DFT results

DFT (r2SCAN) gives osmium diffusing interstitially in WSi<sub>2</sub> [I4/mmm, No. 139] a magnetic moment of Os (at the transition state) of 0 μB, a relaxation volume (at the transition state) of 25.4 Å³, a shortest Os-Si distance (at the transition state) of 2.41 Å and a shortest Os-W distance (at the transition state) of 2.68 Å.